Simulation summary

r2SCAN+U+rVV10 gives Fe(H2PO4)2·2H2O (P21/c, No. 14) a m_h* along a of 32 m₀.
r²SCAN predicts that BaYBS4 (P21/m, No. 11) has a m_h* along b of 0.36 m₀, a hole mass along an axis tilted 12° from [101] of 3.0 m₀ and a hole mass along an axis tilted 7° from [10−1] of 5.3 m₀.